DFT results

Ni₃Mo₈N₁₂ (P3̄1m), element: Mo
functional: r2SCAN, with a core hole
mean Mo 3d5/2 binding energy with a core hole: 228.98 eV
range of the Mo 3d5/2 binding energies over the sites: 0.73 eV

SrCdAlF₇ (C2/m)
functional: r²SCAN
density: 4.76 g/cm³
energy above competing phases: 15 meV/atom
cohesive energy: 4.83 eV/atom

LaMnF₆ (Cmcm)
functional: r2SCAN+U
magnetic moment: 0.00 μB/atom

Co₅Ga₆ (Immm)
functional: r²SCAN
volume: 12.4 Å³/atom

IrMo₃Te₅ (C2/m)
functional: r2SCAN+rVV10
computed band gap: 0.00 eV

Ca₆CoPd₈Si₃(110) (C2/m), no spin
functional: PBEsol
work function: 3.43 eV

NiFe₁₀O₁₆ (C222₁)
functional: r2SCAN linear response
Curie-Weiss temperature by linear response: -1314 K
mean-field Curie temperature by linear response: 1287 K
spin-wave stiffness by linear response: 1043 meV Å²

LuMgFe₄Si₄ (P4/mmm)
functional: r²SCAN
formation energy: -0.34 eV/atom